First-principles data

Cd3ZnTe4 [I-42m] by r2SCAN+rVV10 and r2SCAN -> maximum longitudinal piezoelectric stress coefficient 0.08 C/m², maximum longitudinal piezoelectric coefficient d_33* 1.8 pC/N, maximum shear piezoelectric charge constant 3.2 pC/N, magnitude of the hydrostatic piezoelectric coefficient d_h 0.0 pC/N, highest longitudinal piezoelectric coefficient g 19.1 mV m/N, maximum thickness-mode electromechanical coupling coefficient k_t² 0.1 %